Computed values

[r²SCAN] Bi1 N1 Ti2 (space group P6_3/mmc, No. 194): absorption of a small sphere in water (400 to 700 nm) = 17 μm²/μm³, absorption of a small sphere in water (700 to 1350 nm) = 4.5 μm²/μm³
[r²SCAN+rVV10] In3 Te1 (space group I4/mmm, No. 139): absorption of a small sphere in water (400 to 700 nm) = 10 μm²/μm³, absorption of a small sphere in water (700 to 1350 nm) = 2.9 μm²/μm³
[r²SCAN] Ag1 Ga6 Sc1 (space group Cmmm, No. 65): absorption of a small sphere in water (400 to 700 nm) = 8.6 μm²/μm³, absorption of a small sphere in water (700 to 1350 nm) = 2.1 μm²/μm³
[r²SCAN] Sr2AgIn4Al3 (space group P-4m2): absorption of a small sphere in water (400 to 700 nm) = 11 μm²/μm³, absorption of a small sphere in water (700 to 1350 nm) = 5.2 μm²/μm³
[r²SCAN] Ca3ScAl8 (space group R3m): absorption of a small sphere in water (400 to 700 nm) = 15 μm²/μm³, absorption of a small sphere in water (700 to 1350 nm) = 6.3 μm²/μm³
[r²SCAN] Pd8 Sn2 Zr1 (space group C2/m, No. 12): absorption of a small sphere in water (400 to 700 nm) = 14 μm²/μm³, absorption of a small sphere in water (700 to 1350 nm) = 5.7 μm²/μm³
[r²SCAN+rVV10] RbCH4 (space group Pnma, No. 62): absorption of a small sphere in water (400 to 700 nm) = 12 μm²/μm³, absorption of a small sphere in water (700 to 1350 nm) = 55 μm²/μm³
[r²SCAN] Y3ZnIn2 (space group P4/mmm): absorption of a small sphere in water (400 to 700 nm) = 14 μm²/μm³, absorption of a small sphere in water (700 to 1350 nm) = 3.9 μm²/μm³
[r²SCAN] Ga2 O1 Y4 (space group I4/mmm, No. 139): absorption of a small sphere in water (400 to 700 nm) = 22 μm²/μm³, absorption of a small sphere in water (700 to 1350 nm) = 5.6 μm²/μm³
[r²SCAN] La2 Ni1 Si1 (space group R3m, No. 160): absorption of a small sphere in water (400 to 700 nm) = 18 μm²/μm³, absorption of a small sphere in water (700 to 1350 nm) = 5.7 μm²/μm³
[r²SCAN+rVV10] As1 Au2 Sb1 Sr2 (space group P-6m2, No. 187): absorption of a small sphere in water (400 to 700 nm) = 12 μm²/μm³, absorption of a small sphere in water (700 to 1350 nm) = 2.5 μm²/μm³
[r²SCAN] Au4 Ba3 Sr3 (space group Amm2, No. 38): absorption of a small sphere in water (400 to 700 nm) = 54 μm²/μm³, absorption of a small sphere in water (700 to 1350 nm) = 6.2 μm²/μm³
[r²SCAN] As1 S4 Sc8 Se3 (space group R-3m, No. 166): absorption of a small sphere in water (400 to 700 nm) = 30 μm²/μm³, absorption of a small sphere in water (700 to 1350 nm) = 10 μm²/μm³
[r²SCAN] La3PtAl3Ge2 (space group P-62m): absorption of a small sphere in water (400 to 700 nm) = 11 μm²/μm³, absorption of a small sphere in water (700 to 1350 nm) = 3.5 μm²/μm³
[r²SCAN+rVV10] Ba2 Bi6 Pt1 (space group P-3m1, No. 164): absorption of a small sphere in water (400 to 700 nm) = 18 μm²/μm³, absorption of a small sphere in water (700 to 1350 nm) = 4.1 μm²/μm³
[r²SCAN] VFePd4 (space group Pmmm): absorption of a small sphere in water (400 to 700 nm) = 9.9 μm²/μm³, absorption of a small sphere in water (700 to 1350 nm) = 3.4 μm²/μm³
[r²SCAN] Y4AlSeS2 (space group P2/m): absorption of a small sphere in water (400 to 700 nm) = 27 μm²/μm³, absorption of a small sphere in water (700 to 1350 nm) = 9.4 μm²/μm³
[r²SCAN] Al2 Ir2 Mn1 Ti2 Zn1 (space group P-4m2, No. 115): absorption of a small sphere in water (400 to 700 nm) = 7.7 μm²/μm³, absorption of a small sphere in water (700 to 1350 nm) = 2.4 μm²/μm³
[r²SCAN] Al1 Cr2 S4 (space group Fd-3m, No. 227): absorption of a small sphere in water (400 to 700 nm) = 7.6 μm²/μm³, absorption of a small sphere in water (700 to 1350 nm) = 15 μm²/μm³
[r²SCAN+rVV10] Y8C3O (space group R-3m): absorption of a small sphere in water (400 to 700 nm) = 21 μm²/μm³, absorption of a small sphere in water (700 to 1350 nm) = 9.7 μm²/μm³
[r²SCAN+rVV10] Al1 Ge1 Te3 (space group Cmc2_1, No. 36): absorption of a small sphere in water (400 to 700 nm) = 6.1 μm²/μm³, absorption of a small sphere in water (700 to 1350 nm) = 5.6 μm²/μm³
[r²SCAN] Al2 La8 Si1 (space group C2/m, No. 12): absorption of a small sphere in water (400 to 700 nm) = 15 μm²/μm³, absorption of a small sphere in water (700 to 1350 nm) = 4.1 μm²/μm³
[r²SCAN] BaPt2Ge2 (space group C2/c): absorption of a small sphere in water (400 to 700 nm) = 20 μm²/μm³, absorption of a small sphere in water (700 to 1350 nm) = 6.4 μm²/μm³
[r²SCAN+rVV10] Mg1 Sb2 Sr1 (space group I4/mmm, No. 139): absorption of a small sphere in water (400 to 700 nm) = 9.0 μm²/μm³, absorption of a small sphere in water (700 to 1350 nm) = 15 μm²/μm³
[r²SCAN] Au1 Bi1 Mg2 Pd4 (space group R-3m, No. 166): absorption of a small sphere in water (400 to 700 nm) = 23 μm²/μm³, absorption of a small sphere in water (700 to 1350 nm) = 6.0 μm²/μm³
[r²SCAN] Mg2TaIr3 (space group Cmmm): absorption of a small sphere in water (400 to 700 nm) = 12 μm²/μm³, absorption of a small sphere in water (700 to 1350 nm) = 4.7 μm²/μm³
[r²SCAN] Al4 O1 Si6 Sr10 (space group Immm, No. 71): absorption of a small sphere in water (400 to 700 nm) = 14 μm²/μm³, absorption of a small sphere in water (700 to 1350 nm) = 3.8 μm²/μm³
[r²SCAN] Ca1 Cu3 Pt2 (space group P6/mmm, No. 191): absorption of a small sphere in water (400 to 700 nm) = 22 μm²/μm³, absorption of a small sphere in water (700 to 1350 nm) = 6.0 μm²/μm³
[r²SCAN] Ag1 Pd3 Sr2 (space group R-3m, No. 166): absorption of a small sphere in water (400 to 700 nm) = 20 μm²/μm³, absorption of a small sphere in water (700 to 1350 nm) = 6.9 μm²/μm³
[r²SCAN] Ca1 N1 P1 Rh1 (space group P4/nmm, No. 129): absorption of a small sphere in water (400 to 700 nm) = 9.8 μm²/μm³, absorption of a small sphere in water (700 to 1350 nm) = 11 μm²/μm³
[r²SCAN] Al5 Mg2 Y1 (space group I4/mmm, No. 139): absorption of a small sphere in water (400 to 700 nm) = 8.9 μm²/μm³, absorption of a small sphere in water (700 to 1350 nm) = 3.3 μm²/μm³
[r²SCAN] Co2 Ge7 Sc3 (space group Cmmm, No. 65): absorption of a small sphere in water (400 to 700 nm) = 12 μm²/μm³, absorption of a small sphere in water (700 to 1350 nm) = 4.6 μm²/μm³